compound  symmetry  case  theory  result
Sc2ZrZnC  P4/mmm  -  HSE03  density of states within about 0.4 eV of the Fermi level 0.541 states/eV per atom; highest zone-centre vibration of the computed cell 570.6 cm⁻¹
La3FeBi  R3m  -  HSE06  density of states within about 0.4 eV of the Fermi level 0.615 states/eV per atom
Hf3ZrV2N6  P-6m2  on the lattice of Hf3ZrNb2N6  rVV10  density of states within about 0.4 eV of the Fermi level 0.588 states/eV per atom
ordered WNbGe₀.₅Si₃.₅  P4mm  -  SOGGA11  density of states within about 0.4 eV of the Fermi level 0.266 states/eV per atom